DFT results

AuAg3 (space group I4/mmm), neutral Ag vacancy (site 2 of 2), 32-atom cell, Au-rich by HSE (remark: doubtful: it includes the strain energy of another functional's geometry) -> ΔEf 0.81 eV
MnFe₂Si (space group Fm3̄m), indium dopant on an iron site, 6.25% In by GGA-PBEsol -> N(E) within ~0.4 eV of EF 0.835 states/eV per atom, spin polarization near EF 74.83 %, net spin magnetisation per cell 25.01 μ_B, maximum site-projected spin moment 2.441 μ_B